{"formula": "wurtzite AlN", "sg": "P63mc", "case": "Hf on Al's site next to Si on Al's site, charge +1, spin 1/2, about C1 symmetry, nucleus: Hf with 5 N at 2.02 to 2.76 Å, part of the defect and with the most spin", "xc": "HSE", "remark": "hardly checked against measurements for such a metal; sensitive to the k-mesh; rough, as it's sensitive to the k-mesh; the orbital term is left out, and may be large; the isotropic part lacks core polarization", "principal ¹⁷⁷Hf hyperfine value (smallest in size) [MHz]": 6.08, "principal ¹⁷⁷Hf hyperfine value (middle in size) [MHz]": -10.5, "principal ¹⁷⁷Hf hyperfine value (largest in size) [MHz]": 18.9}
{"formula": "the reaction CoH(PF3)4* → CoH(PF3)3* + PF3* on Co/Si-terminated CoSi(100) precovered with 10.2 H per nm²", "case": "1.56 nm² cell", "xc": "r2SCAN+rVV10//rev-vdW-DF2", "remark": "the same calculation in rev-vdW-DF2 missed its lab check on clean surfaces' barriers; only an estimate, as no saddle converged; the slab's lower magnetic state isn't used; the clean surface's value is doubtful", "energy of the transition state less that on the clean surface, both relative to the gas [eV]": 1.88}
{"formula": "a-In-Ga-O (cation ratio In:Ga = 1:1)", "case": "O atom (neighbours In at 2.07 Å (which has 5 O), In at 2.09 Å (6 O), In at 2.09 Å (6 O)), defect-free, quenched sample 8, 1 eV broadening, energy scale calibrated to ZnO's measured peak", "xc": "r2SCAN with half a core hole", "remark": "such values missed their lab check; a learned potential made the glass", "onset of the O K-edge absorption (where the cross-section reaches 0.25 Mb) [eV]": 531.34, "centroid of the O K-edge absorption (over 528 to 548 eV) [eV]": 538.49, "peak energy of the O K-edge absorption (1st of 2 peaks) [eV]": 533.4, "peak energy of the O K-edge absorption (2nd of 2 peaks) [eV]": 538.5}
{"formula": "alpha-Al2O3", "sg": "R-3c", "case": "point defect Cu(Al), net spin 1 μB at charge -1 and 0 μB at charge -2", "xc": "DD-r2SCAN", "remark": "such barriers missed their lab check, and real ones can be far lower", "classical capture barrier from the configuration-coordinate curves (electron capture at charge -1) [eV]": 1.05, "Marcus capture barrier (electron capture at charge -1) [eV]": 0.65}
{"formula": "H-terminated Ge(100)-(2×1) (one H per dimer atom)", "case": "etch step (*Ge)2(*GeH)GeCl + HCl(g) → (*Ge)2GeCl2 + *GeH2 (HCl breaking the Ge-Ge dimer bond), 1.28 nm² cell", "xc": "r2SCAN+rVV10", "remark": "this method missed its lab check on barriers", "activation barrier (from the adsorbed state) [eV]": 1.50, "transition-state energy (relative to the separated reactants) [eV]": 1.22, "reverse barrier [eV]": 1.33}
{"formula": "antipolar orthorhombic (Pbca) Hf0.5Zr0.5O2 with Ge on 3.12% of the cation sites and Ti on 3.12% of the cation sites", "case": "stress-free, one quasi-random Hf15Zr15GeTiO64 cell", "xc": "HSE06 on r2SCAN+rVV10 geometries", "remark": "not checked against measurements", "highest filled level relative to the polar Pca21 phase's (aligned at the anions) [eV]": 0.01, "lowest empty level relative to the polar Pca21 phase's (aligned at the anions) [eV]": 0.03}
{"formula": "rock-salt TaC", "sg": "Fm-3m", "case": "Nb migration by the vacancy mechanism, path: the lowest for long-range travel, on Ta's site, paired with a vacancy of Ta", "xc": "r²SCAN", "remark": "a rival form or path lies close; not checked against measurements", "lowest principal value of the saddle's elastic dipole less the ground state's orientation average (positive if it expands the crystal) [eV]": 2.8, "middle principal value of the saddle's elastic dipole less the ground state's orientation average (positive if it expands the crystal) [eV]": 10.1, "highest principal value of the saddle's elastic dipole less the ground state's orientation average (positive if it expands the crystal) [eV]": 35.7}
{"formula": "pristine Ni(111)", "case": "band of the Mo-Cl stretch of Cl bonded to Mo (one mode per cell) at the reacting site after the step MoO2Cl2 → MoO2Cl* + Cl*, 0.8 nm² cell", "xc": "r2SCAN+rVV10", "remark": "not checked against measurements; the product may have lower forms", "infrared intensity (per cell, field normal to the surface) [km/mol]": 32}
{"formula": "La_Ta substitutional defect in amorphous Ta39Al14N47", "case": "mean over sites", "xc": "RPBE on r2SCAN geometries", "remark": "not checked against measurements; a learned potential made the glass", "substitution energy (against bulk La and bulk Ta) [eV]": 0.78}
{"formula": "SiO2 on the polar planes of GaN", "case": "O atom (bonded to 2 Si at 1.61 Å with an angle of 173°; 3.1 Å from the defect's centre; 2.5 Å into the amorphous SiO2 from the interface at the Ga face (0001) of GaN) at a Ga dangling bond (backed by three N) with added F (charge 0; at the interface at the Ga face (0001) of GaN) in a stack", "xc": "r2SCAN ΔSCF on HSE06 geometries", "remark": "atoms' shifts narrowly missed their lab check; one small model of the interface", "core-level O 1s binding-energy shift (relative to the same atom without the defect) [eV]": -0.15}
{"formula": "α-AlF3(11-20)", "case": "ligand transfer F* + Si(CH3)4 → CH3* + SiF(CH3)3, which hands CH3 to a top Al atom (originally bonded to 5 F), 1.39 nm² cell", "xc": "HSE06-D3(BJ)//r2SCAN+rVV10", "remark": "not checked against measurements", "energy of the most strongly bound state found (relative to the separated reactants) [eV]": -1.26, "reaction energy (from the most strongly bound state found to the separated products) [eV]": 1.43}
{"formula": "lone vanadium adatom on suspended monolayer 1H-MoSe2 with one Mo vacancy and its entire first Se coordination shell of six atoms also vacant", "xc": "rev-vdW-DF2 on r2SCAN+rVV10 geometries", "remark": "the same calculation in r2SCAN+rVV10 missed its lab check; includes a lasting relaxation of the sheet; the empty opening is metastable", "binding energy (at its deepest site, against the free atom, positive if bound) [eV]": 7.08, "energy relative to an adatom on the pristine sheet (at its deepest site) [eV]": -4.92}
{"formula": "TaN", "sg": "P-6m2", "case": "Sb diffusing by the vacancy mechanism, on Ta's site, paired with a vacancy of Ta", "xc": "r²SCAN", "Bader charge of Sb (in the lowest state) [e]": 1.06, "magnetic moment of Sb (in the lowest state) [μB]": 0.01, "relaxation volume (in the lowest state) [Å³]": 1.2, "shortest Sb-N distance (in the lowest state) [Å]": 2.20}
{"formula": "mono-Br-terminated Si(111), one Br per top-layer Si", "case": "etch step (*Si)3SiBr + F(g) → Si-F-Si, with the radical bridging the two atoms whose bond has parted (F• breaking the Si-Si back bond), 1.15 nm² cell", "xc": "rev-vdW-DF2//r2SCAN+rVV10", "remark": "not checked against measurements; its electronic state is in doubt", "reaction energy (from the separated reactants to the product) [eV]": -2.52}
{"formula": "a-InGaZnO4 cooled at a rate of 270 × 10¹² K/s", "case": "O atom (neighbours Ga at 1.89 Å (which has 4 O), Ga at 1.97 Å (4 O), In at 2.16 Å (4 O); 2.27 Å from the defect) at an O vacancy (charge +2; the missing O was bonded to 2 In and 1 Ga; nearest metals Ga at 2.1 Å, In at 2.4 Å, In at 2.8 Å, Ga at 3.5 Å and In at 3.8 Å), 1 eV broadening, energy scale calibrated to ZnO's measured peak", "xc": "r2SCAN with a full core hole", "remark": "such values missed their lab check; a learned potential made the glass; includes a lasting rearrangement of the glass", "onset of the O K-edge absorption (where the cross-section reaches 0.25 Mb) [eV]": 531.96, "centroid of the O K-edge absorption (over 528 to 548 eV) [eV]": 538.65, "peak energy of the O K-edge absorption (1st of 3 peaks) [eV]": 534.5, "peak energy of the O K-edge absorption (2nd of 3 peaks) [eV]": 540.6, "peak energy of the O K-edge absorption (3rd of 3 peaks) [eV]": 544.0}
{"formula": "oxidation of the Si-Si bond in the silicon cluster model Si(SiH3)2(OH)-SiH3 by H2O2 in aqueous solution", "case": "4 further explicit waters, etchant at 1 mol/L, multistep oxidation", "xc": "ωB97M-V/C-PCM//B3LYP-D4", "remark": "this method missed its lab check", "Gibbs energy barrier at 25 °C (largest rise from the reactants or any minimum reached first) [kJ/mol]": 96.7, "log10 of the Eyring rate per bond in s⁻¹ (25 °C, 1 mol/L of etchant)": -4.2}
{"formula": "β-Si3N4", "case": "point defect Y(Si), charge -2, spin 1/2, about Cs symmetry, nucleus: Si with 4 N at 1.72 to 1.73 Å, 7.54 Å from the atom with the most spin", "xc": "DD-PBE0 on HSE06 geometries", "remark": "this charge is never the stable one; the isotropic part lacks core polarization", "isotropic ²⁹Si hyperfine coupling a [MHz]": -10.0, "axial ²⁹Si hyperfine coupling b (A∥ = a + 2b) [MHz]": -0.55}
{"formula": "Al0.75Sc0.25N in the sodium chloride structure with Si occupying 2.08% of the cation positions and C occupying 2.08% of the anion positions", "case": "stress-free, one quasi-random Al35Sc12SiCN47 cell", "xc": "HSE06 on r2SCAN+rVV10 geometries", "remark": "not checked against measurements", "highest filled level relative to the wurtzite phase's (aligned at the anions) [eV]": 0.64, "lowest empty level relative to the wurtzite phase's (aligned at the anions) [eV]": -0.66}
{"formula": "3C-SiC", "case": "point defect Co(i), charge +1, 2 unpaired electrons, no free-carrier scattering, 1e20 defects/cm³", "xc": "HSE06 (partly with r2SCAN force constants) + T-matrix and Boltzmann transport", "remark": "the same calculation in r2SCAN missed its lab check on dopants that give free carriers; the defect's scattering is probably a little low; leaves out scattering by the defect's spin or reorientation; from a small supercell, whose images affect the defect strongly", "mean phonon-defect scattering rate (2 THz) [ns⁻¹]": 0.57, "mean phonon-defect scattering rate (3 THz) [ns⁻¹]": 5.4, "mean phonon-defect scattering rate (4 THz) [ns⁻¹]": 90, "mean phonon-defect scattering rate (6 THz) [ns⁻¹]": 180, "mean phonon-defect scattering rate (8 THz) [ns⁻¹]": 80, "mean phonon-defect scattering rate (12 THz) [ns⁻¹]": 92}
{"formula": "bare Ir(111)", "case": "ordered monolayer of the amine C4H11N (R-NH2 → RNH2*, R = butyl), 5.24 molecules per nm², 1 per cell", "xc": "BEEF-vdW on rev-vdW-DF2 geometries", "remark": "not checked against measurements", "work function of the uncoated surface [eV]": 5.72}
{"formula": "amorphous In2O3", "case": "O atom (bonded to 4 In at 2.10 to 2.35 Å), defect-free, quenched sample 7", "xc": "LAK on r2SCAN geometries", "remark": "such values missed their lab check; a learned potential made the glass", "quadrupole coupling C_Q of ¹⁷O [MHz]": 1.87}
{"formula": "amorphous mixed oxide of indium, gallium and zinc in the atomic proportions 1:3:2", "case": "Ga atom (bonded to 4 O; 3.35 Å from the defect) (the higher in coupling of 2 such) at interstitial H (charge -1; as H on metal; nearest metals Ga at 1.8 Å, In at 1.9 Å, Ga at 3.1 Å, Ga at 3.3 Å and Ga at 3.3 Å)", "xc": "HSE06 on r2SCAN geometries", "remark": "such values missed their lab check; a learned potential made the glass; usually not the lowest form at this charge; includes a lasting rearrangement of the glass", "quadrupole coupling C_Q of ⁷¹Ga [MHz]": 14.3}
{"formula": "wurtzite ZnO", "sg": "P63mc", "case": "Ag on Zn's site next to a vacancy of O, charge +2, spin 1/2, about Cs symmetry, nucleus: O with 4 Zn at 1.96 to 1.97 Å, 5.19 Å from the atom with the most spin", "xc": "r2SCAN on HSE06 geometries", "remark": "in a test radical the isotropic part was over 25% off the all-electron value", "isotropic ¹⁷O hyperfine coupling a [MHz]": -3.28, "axial ¹⁷O hyperfine coupling b (A∥ = a + 2b) [MHz]": -2.89}
{"formula": "CuAl2", "sg": "I4/mcm", "case": "Ca diffusing by the vacancy mechanism, on Al's site, paired with a vacancy of Al, rich limits set by the pure elements or spontaneous vacancies, ignoring other compounds", "xc": "RPBE on r2SCAN geometries", "remark": "the same calculation in r2SCAN missed its lab check; an upper bound; diffusion in real samples may be far faster", "activation energy of diffusion with equilibrium vacancies (Cu-rich) [eV]": 1.51, "activation energy of diffusion with equilibrium vacancies (Al-rich) [eV]": 1.74}